According to optPBE-vdW, Nb3HfV2GeSi2 [No. 38] (remark: doubtful: it includes the strain energy of another functional's geometry) has an energy of mixing from Nb3Hf3GeSi2 and Nb3V3GeSi2 in the P-62m structure of 29.92 meV/atom.